Simulation summary

According to RPBE//rev-vdW-DF2, the reaction H2* → 2 H* on Al/Ir-terminated IrAl(110) precovered with 8.8 Cl per nm² (1.02 nm² cell) (remark: the surface itself rearranges; the barrier may be too low, as DFT didn't follow the whole path) has a reverse barrier height, E_b,rev, from products at infinite separation on the surface of 2.13 eV. According to PBEsol, C on the Si site at the (101) twin boundary in C54 TiSi2 (area per solute 0.80 nm², axis convention a < b < c) (remark: not checked against measurements; the solute relaxes over 1 Å off that site) has a segregation energy from its most stable form, off the lattice sites beside an empty Si site, in bulk TiSi2 (negative if bound) (most stable site) of -1.52 eV. According to r²SCAN on HSE06 geometries, a sulfur–hafnium defect pair (S_O–Hf_Si) in low quartz (silicon(IV) oxide) (charge +1, spin 1/2, about C1 symmetry, nucleus: Hf with 5 O at 1.89 to 2.54 Å and 1 S at 2.74 Å, part of the defect, 2.74 Å from the atom with the most spin) has a Voronoi spin population of the atom of -0.011 electrons. At the RPBE level, Cl-for-Ir substitution at the coincidence-site-lattice interface of IrAl(110) with O-terminated α-quartz SiO2(0001) (areal solute density 1/1.27 nm⁻², commensurate 10:6 surface cells, θ = 0°, ε(SiO2) = 1.4%, -0.6%) (remark: not checked against measurements; an idealized interface, with no sites tried inside the SiO2; the partner has distorted; the solute relaxes over 1 Å off that site) shows a segregation energy at the most stable site, relative to a substitutional site in bulk IrAl (negative = favorable segregation) of -4.82 eV. According to HSE06, a strontium–chlorine defect pair (Sr_Zr–Cl_O) in monoclinic zirconium(IV) oxide (charge -2, spin 1/2, on the O site with 3 Zr at a mean 2.09 Å, about C1 symmetry, nucleus: Sr with 6 O at 2.28 to 2.52 Å and 1 Cl at 2.74 Å, part of the defect, 3.64 Å from the atom with the most spin) has a C_Q(⁸⁷Sr) of 56.5 MHz, an EFG asymmetry (V_xx − V_yy)/V_zz of 0.50, a Voronoi spin population of the atom of 0.001 electrons and a d-orbital spin population in the atom's PAW sphere of 0.001 electrons. At the optB88-vdW//rev-vdW-DF2 level, the reaction Pt(CH3)3(Cp)* → Pt(CH3)3* + (Cp)* on Si-terminated PtSi(011) (axes b < a < c) precovered with 17.7 Pt per nm² (A = 1.58 nm²) (remark: the same calculation in rev-vdW-DF2 missed its lab check on clean surfaces' barriers; an adsorbed state may be short-lived; the barrier may be far too high, as the path may not begin at the reactant's lowest pose; the surface itself rearranges) shows an intrinsic activation energy of the surface step, from the adsorbed reactant of 0.46 eV. According to r²SCAN+rVV10, Hf(NMe2)4 adsorbed on hydroxylated MgO(111), with 13.1 bridging OH per nm² (coverage 1.09 per nm², intact) has a q_ads (Bader, net) of 0.03 e and an adsorption-induced vacuum level shift of 1.32 eV. At the RPBE-D3//r²SCAN+rVV10 level, XeF2 on the unpassivated (10-10) face of wurtzite ZnO (molecular adsorption, coverage 0.75 nm⁻²) (remark: not checked against measurements; at best metastable, as a reacted form is lower in r2SCAN+rVV10) shows an adsorption energy, negative when adsorption is favourable of -0.64 eV. At the r2SCAN level, an O atom (bonded to 2 In and 2 Zn; 3.84 Å from the defect) at interstitial H (charge +1; as a hydroxyl; nearest metals In at 2.5 Å, In at 2.5 Å, In at 2.6 Å, In at 2.7 Å and In at 3.5 Å) in amorphous In-Zn oxide (In:Zn = 1:2) (remark: such values missed their lab check; a learned potential made the glass; includes a lasting rearrangement of the glass) shows a nuclear quadrupole coupling constant C_Q of ¹⁷O of 2.15 MHz and an electric-field-gradient (EFG) asymmetry η of 0.49. At the ωB97M-V//ωB97X-D3(BJ) level, the gas-phase dissociative electron attachment e⁻ + PdCl2(cod) → PdCl2⁻ + cod (cod: 1,5-cyclooctadiene) (remark: not checked against measurements; far from the other functionals) shows a reaction threshold energy from thermochemistry at 0 K of -1.58 eV. According to PBEsol + non-self-consistent spin-orbit coupling on rescaled r²SCAN geometries, a freestanding 0.56-nm-diameter nanowire oriented along the [110] direction of Al-Hf compound Al3Hf in I4/mmm (Al3Ti-type (D022), 8 atoms per axial period, composition Al6Hf2, 300 K, transport along the wire) (remark: not checked against measurements; partly reconstructed from the ideal cut; functionals differ widely on its moments) has a ballistic conductance for a Fermi level shift of -0.2 eV of 3.03 G₀, a ballistic conductance for a Fermi level shift of -0.1 eV of 3.10 G₀, a ballistic conductance for a Fermi level shift of +0.1 eV of 3.43 G₀ and a ballistic conductance for a Fermi level shift of +0.2 eV of 3.10 G₀. According to CCSD(T)//ωB97X-D3(BJ), H + Ti(CH3)Cl3 → H2 + Ti(CH2)Cl3 (abstraction, gas phase) (remark: the same calculation in ωB97M-V missed its lab check on activation energies; its basis overbinds saddles with such heavy atoms, so the barrier is probably too low) has an enthalpic barrier at 298 K from infinitely separated reactants along the doublet reaction path of 30.2 kJ/mol.